Calculated properties

[PBEsol] In2GaNAs2 (No. 44), (100)-oriented surface, 7.7 Å film: conduction band minimum below the vacuum level = 4.17 eV